Simulation summary

DFT (PBEsol) gives ErCoSb in F-43m (remark: 4f moments left out) a largest atomic moment of 0.55 μB, a magnetisation of 0.13 T, a size of the spin polarisation at Fermi level of 50 % and a lead of parallel spins over the best other order of 6 meV per magnetic atom.